First-principles data

Compound	Space group	Method	Lowest optical phonon at the zone centre (negative if imaginary) [cm⁻¹]
ordered Sb2Se0.5Te2.5	Imm2, #44	MACE-MPA-0 (machine-learned potential)	-44.60
Ba6IrPt	R-3, #148	DFT-PBEsol	39.47
TaW4Mo4	I4/mmm	DFT-PBEsol	118.1
FeCoNi	P4/mmm, #123	DFT-PBEsol	109.8
CdHg4STe4	Imm2	PET-OMat-S (machine-learned potential)	20.34
SrScP	P4/nmm, #129	PET-OMAD-S (machine-learned potential)	66.45
PdNi5	P-6m2, #187	DFT-PBEsol	60.21
MgCuAs	P3m1, #156	DFT-PBEsol	66.88